amorphous Ga-Zn oxide (Ga:Zn = 1:1), O atom (neighbours Ga at 1.90 Å (which has 4 O), Zn at 1.99 Å (3 O), Zn at 2.02 Å (4 O), Zn at 2.12 Å (4 O); 3.71 Å from the defect) at an O vacancy holding one H (charge 0; as H on metal; the missing O was bonded to 2 Ga and 1 Zn; nearest metals Ga at 1.7 Å, Ga at 1.9 Å, Zn at 2.3 Å, Zn at 3.0 Å and Zn at 3.3 Å) by LAK on r²SCAN geometries (remark: a learned potential made the glass; it may ionize in a larger cell; this form is never the stable one in HSE06) -> site-projected s spin magnetisation (PAW sphere) 0.004 electrons, l = 1 projected spin population in the atom's PAW augmentation sphere 0.024 electrons
amorphous multicomponent oxide with In, Ga and Zn cations in a mole ratio of 1:4:1, In atom (neighbours O at 2.06, 2.11, 2.15, 2.16 and 2.25 Å; nearest metal Zn at 3.07 Å; 4.35 Å from the defect) at an O vacancy with one H 3.7 Å away (charge 0; as H on metal; the missing O was bonded to 3 Ga; the metals nearest to the vacant site are Ga at 1.5 Å, Zn at 2.1 Å, Ga at 2.6 Å, Ga at 3.1 Å and In at 4.0 Å) by HSE06 on r²SCAN geometries (remark: a learned potential made the glass; this form is never the stable one in HSE06) -> site-projected s spin magnetisation (PAW sphere) 0.002 electrons, l = 1 projected spin population in the atom's PAW augmentation sphere 0.001 electrons, l = 2 spin population in the atom's PAW augmentation sphere 0.001 electrons
In-Ga-O in the amorphous phase (In:Ga at. ratio 1:2), Ga atom (neighbours O at 1.82, 1.88 and 1.98 Å; H at 2.13 Å; nearest metal Ga at 3.06 Å; 1.82 Å from the defect) with the most spin in its sphere at an O vacancy holding one H (charge 0; as H on metal; the missing O was bonded to 1 In and 2 Ga; nearest metals Ga at 1.8 Å, Ga at 1.9 Å, In at 2.5 Å, In at 3.3 Å and Ga at 3.4 Å) by HSE06 on r²SCAN geometries (remark: a learned potential made the glass; this form is never the stable one in HSE06) -> site-projected s spin magnetisation (PAW sphere) 0.117 electrons, l = 1 projected spin population in the atom's PAW augmentation sphere 0.093 electrons, l = 2 spin population in the atom's PAW augmentation sphere 0.008 electrons
amorphous In-Zn oxide (In:Zn = 5:1), O atom (neighbours In at 2.10 Å (which has 5 O), In at 2.13 Å (6 O), In at 2.25 Å (6 O), In at 2.42 Å (5 O); 3.06 Å from the defect) at an O vacancy with one H 3.6 Å away (charge 0; as H on metal; the missing O was bonded to 4 In; the metals nearest to the vacant site are In at 2.0 Å, In at 2.2 Å, In at 2.4 Å, In at 2.5 Å and In at 3.5 Å) by LAK on r²SCAN geometries (remark: a learned potential made the glass; it may ionize in a larger cell; this form is never the stable one in HSE06) -> site-projected s spin magnetisation (PAW sphere) 0.005 electrons, l = 1 projected spin population in the atom's PAW augmentation sphere 0.038 electrons
amorphous Ga-Zn oxide (Ga:Zn = 5:1), Zn atom (neighbours O at 1.92, 1.97, 2.03, 2.10 and 2.37 Å; nearest metal Zn at 3.00 Å; 4.25 Å from the defect) at an O vacancy with two H 3.8 and 4.0 Å away (charge +1; as unbonded H and H on metal; the missing O was bonded to 3 Ga; the metals nearest to the vacant site are Ga at 1.7 Å, Ga at 2.1 Å, Ga at 2.5 Å, Ga at 3.0 Å and Ga at 3.4 Å) by LAK on r²SCAN geometries (remark: a learned potential made the glass; this form is never the stable one in HSE06) -> site-projected s spin magnetisation (PAW sphere) 0.001 electrons, l = 1 projected spin population in the atom's PAW augmentation sphere 0.001 electrons, l = 2 spin population in the atom's PAW augmentation sphere 0.002 electrons
amorphous multicomponent oxide with In, Ga and Zn cations in a mole ratio of 1:1:4, In atom (neighbours O at 2.13, 2.22, 2.22 and 2.25 Å; H at 1.95 Å; nearest metal Zn at 3.15 Å; 1.95 Å from the defect) at an O vacancy with one H 3.6 Å away (charge 0; as H on metal; the missing O was bonded to 2 In and 2 Zn; the metals nearest to the vacant site are In at 1.9 Å, In at 2.2 Å, Zn at 2.3 Å, Zn at 2.5 Å and In at 3.5 Å) by r²SCAN (remark: a learned potential made the glass; it may ionize in a larger cell; this form is never the stable one in HSE06) -> site-projected s spin magnetisation (PAW sphere) 0.033 electrons, l = 1 projected spin population in the atom's PAW augmentation sphere 0.043 electrons, l = 2 spin population in the atom's PAW augmentation sphere 0.008 electrons
glassy InGaZnO₄, Zn atom (neighbours O at 1.92, 2.00 and 2.01 Å; nearest metal Ga at 2.89 Å; 1.97 Å from the defect) at an O vacancy holding one H (charge 0; as H on metal; the missing O was bonded to 1 Ga and 2 Zn; nearest metals Zn at 1.8 Å, Ga at 1.9 Å, Zn at 2.0 Å, Zn at 2.7 Å and Zn at 3.3 Å) by HSE06 on r²SCAN geometries (remark: a learned potential made the glass; it may ionize in a larger cell; this form is never the stable one in HSE06) -> site-projected s spin magnetisation (PAW sphere) 0.017 electrons, l = 1 projected spin population in the atom's PAW augmentation sphere 0.026 electrons, l = 2 spin population in the atom's PAW augmentation sphere 0.012 electrons
Ga-Zn-O in the amorphous phase (Ga:Zn at. ratio 1:2), Ga atom (neighbours O at 1.82, 1.82 and 1.88 Å; H at 1.58 Å; nearest metal Zn at 3.07 Å; 1.58 Å from the defect) at an O vacancy holding one H (charge 0; as H on metal; the missing O was bonded to 2 Ga and 1 Zn; nearest metals Ga at 1.7 Å, Ga at 2.0 Å, Zn at 2.1 Å, Zn at 2.5 Å and Zn at 3.4 Å) by LAK on r²SCAN geometries (remark: a learned potential made the glass; this form is never the stable one in HSE06) -> site-projected s spin magnetisation (PAW sphere) 0.016 electrons, l = 1 projected spin population in the atom's PAW augmentation sphere 0.022 electrons, l = 2 spin population in the atom's PAW augmentation sphere 0.004 electrons